Computed values

Ga3AlPAs3 in Pm by DFT (LDA) → theoretical lowest direct band-gap energy E_dir 0.908 eV
Cr2PAs in P-6m2, #187, at 6 GPa by DFT-PBE → unit-cell parameter a 3.445 angstrom, c-axis lattice parameter 5.501 angstrom, theoretical density 6.164 g cm⁻³, average nearest-neighbor distance 2.399 angstrom, smallest first-neighbour distance of arsenic 2.458 angstrom, maximum distance from As to its first-shell neighbors 2.458 angstrom
Ba2ZrHfO6 in P4/mmm, on the lattice of Ba2ZrTiO6 by DFT-PBEsol → theoretical lowest direct band-gap energy E_dir 3.427 eV
Hg3S2Se in Cm, #8 by Stillinger-Weber (force field) → frequency of the lowest Γ-point optical mode (negative values denote imaginary frequencies) 47.97 cm^-1
TaNb3As2Bi2 in Cm, #8 by DFT-PBE → mean atomic volume 20.6 Å^3/atom
vanadium diselenide (VSe2) in P-3m1, #164 by DFT-HSE06 (remark: not the ground state) → highest spin moment of any atom 1.385 μB
GaS, sheet by HSE06@PBE → theoretical lowest direct band-gap energy E_dir 3.864 eV
Mo3Mn2NiB in Fd-3m by DFT-PBE → magnetic moment per atom 0.00 μ_B/atom
PbZnSSe in Pmm2, #25 by DFT (LDA) → mean atomic volume 26.6 Å^3/atom
PdCoOSe in R3m, #160, +1.5% uniaxial strain along [0001] by WC → DOS near EF (about ±0.2 eV) 0.746 states/eV per atom, average vF 1.940 10⁵ m/s
PbCdTe2 in R-3m, #166, +1.5% biaxial strain in the (0001) plane by DFT-PBEsol → unit-cell parameter a 4.471 angstrom, c-axis lattice parameter 21.11 angstrom, theoretical density 7.835 g cm⁻³, average nearest-neighbor distance 3.083 angstrom, smallest first-neighbour distance of cadmium 3.039 angstrom, maximum distance from Cd to its first-shell neighbors 3.039 angstrom
Ba2BiPbO6 in C2/m, #12 by DFT-PBE → mean atomic volume 16.7 Å^3/atom
MgCdZn2S4 in P3m1, -3% uniaxial strain along [0001] by PBEsol+D3(BJ) → theoretical band-gap energy 1.67 eV
AuCuSn2 in P-3m1 by PET-OMAD-S (machine-learned potential) → mean atomic volume 20.3 Å^3/atom
TiTaNbCo9 in P4mm, #99 by DFT-PBEsol → DOS near EF (about ±0.4 eV) 1.168 states/eV per atom
CoRu in R-3m, on the lattice of CoFe by DFT-PBEsol → average nearest-neighbor distance 2.474 angstrom, mean Ru-site bond distance (CN = 12) 2.477 angstrom
Ga2In2AsSb3 in Pm by MACE-MPA-0 (machine-learned potential) → enthalpy of formation -0.14 eV/atom
SnGeO2 in P4/nmm, #129, -1.5% biaxial strain in the (001) plane by DFT (LDA) → theoretical lowest direct band-gap energy E_dir 2.031 eV
KSrCO3F in P-6m2, #187, -1% biaxial strain in the (0001) plane by DFT-PBEsol → average electron effective mass 0.59 m0
blue gold (AuIn2), +1% biaxial strain in the (001) plane, other dimensions held by DFT-PBEsol → average nearest-neighbor distance 2.843 angstrom, smallest first-neighbour distance of gold 2.843 angstrom, maximum distance from Au to its first-shell neighbors 2.843 angstrom
tungsten digermanide (WGe2) in I4/mmm, #139, -0.5% biaxial strain in the (100) plane by CHGNet 0.3.0 (machine-learned potential) → frequency of the lowest Γ-point optical mode (negative values denote imaginary frequencies) 70.51 cm^-1
tantalum nitride (TaN) in P63/mmc, #194, on the lattice of HfN by DFT-r2SCAN → DOS near EF (about ±0.2 eV) 0.222 states/eV per atom
tetragonal CsAuBr3 perovskite in I4/mmm by DFT-PBE → mean atomic volume 37.3 Å^3/atom
Na2H2AsI in Pm by DFT-PBE → theoretical density 3.211 g cm⁻³, average nearest-neighbor distance 2.208 angstrom, unit-cell parameter a 4.999 angstrom, lattice constant b 3.920 angstrom, c-axis lattice parameter 6.654 angstrom, ∠(a, c) of the conventional cell 97.76 deg
InGaSTe in Pm, +2.4% biaxial strain in the (001) plane by AM05 (remark: doubtful: the k-points may have missed a band edge, or a crossing of bands) → average electron effective mass 0.39 m0
Cd2Zn8S8TeSe in Pm, #6, +1.5% uniaxial strain along [100], other dimensions held by HSE06@PBE → theoretical lowest direct band-gap energy E_dir 1.478 eV
In2Ga3AlP6 in Cm, #8 by PET-MAD-S 1.6 (machine-learned potential) → mean atomic volume 22.1 Å^3/atom
L12 FeAu3 by DFT-r2SCAN (remark: not the ground state) → mean atomic volume 16.6 Å^3/atom
Rb2SrV2O7 in I4/mmm, #139 by PBE+U → unit-cell parameter a 3.891 angstrom, c-axis lattice parameter 22.33 angstrom
YSc6AlN8 in Pmm2, #25 by DFT-PBE → theoretical density 4.447 g cm⁻³, average nearest-neighbor distance 2.225 angstrom, unit-cell parameter a 3.187 angstrom, lattice constant b 4.562 angstrom, c-axis lattice parameter 12.78 angstrom, mean Al-site bond distance (CN = 6) 2.197 angstrom
gold (Au), +3% biaxial strain in the (001) plane by WC → DOS near EF (about ±0.2 eV) 0.295 states/eV per atom, average vF 13.23 10⁵ m/s
cubic perovskite strontium hafnate, -1.6% uniaxial strain along [110] by DFT-PBE → energy relative to the unstrained structure 2.750 meV per atom, uniaxial stress σ (positive in tension) -3.734 GPa